Computed values

## titanium disilicide, (001) surface slab, thickness ≈ 7 Å, Sn substituted for the outermost Si
DFT (PBEsol) results
work function φ: 4.13 eV

## orthorhombic PdNiGe2 in Pmn2_1, no. 31, (1 0 0) slab, film 7.0 angstroms in thickness
DFT (PBEsol) results
work function φ: 4.61 eV

## trigonal TiPd2Te4Se2 in P3m1, no. 156, atomically thin sheet, 1 ML
DFT (PBE) results
remark: doubtful
work function φ: 5.29 eV

## hexagonal YPdAl in P-62m, no. 189, (10-10) slab, film 12.4 angstroms in thickness
DFT (PBE) results
work function φ: 3.04 eV

## Rb2SbCl6, (111) surface slab, thickness: approx. 12 Å
WC results
work function φ: 5.08 eV

## hexagonal WSiC2 in P6_3mc, no. 186, (11-20) slab, film 6.2 angstroms in thickness
DFT (PBEsol) results
work function φ: 4.85 eV

## FeSb in P63/mmc, (11-20) surface, 6.0 Å film
DFT (PBEsol) results
work function φ: 4.35 eV

## tetragonal TiNbN2 in I4_1/amd, no. 141, (0 0 1) slab, film 6.4 angstroms in thickness
DFT (PBEsol) results
work function φ: 2.97 eV

## CuSe in Pmmn, sheet, 2 layers
PBE+D3 results
work function φ: 4.89 eV

## TaVC2 in P4/mmm, (110) surface, 10.8 Å film
DFT-LDA results
work function φ: 4.22 eV

## tetragonal LaIrGe3 in I4mm, no. 107, (1 0 0) slab, film 6.6 angstroms in thickness
DFT (PBEsol) results
work function φ: 4.13 eV

## hexagonal KMo3S3 in P6_3/m, no. 176, (0001) slab, film 6.6 angstroms in thickness
DFT (PBE) results
work function φ: 4.01 eV

## half-Heusler YNiBi in F-43m, (110) surface, 9.0 Å film
DFT (PBEsol) results
work function φ: 3.56 eV

## GeSc2Te4, Ga_Ge in a sheet, 1 in every 4 substituted
DFT (PBEsol) results
work function φ: 5.51 eV

## ordered Sn0.75Ge0.25TeSe, atomically thin sheet
HSEsol results
remark: doubtful: this k-mesh is coarse for a metal
work function φ: 5.21 eV

## Sr2Ca2Bi2O in Imm2, (100) surface, 12.0 Å film
HSE06 hybrid DFT results
remark: doubtful: the step to a band edge, which was taken from another method's bands, may not hold here
work function φ: 3.36 eV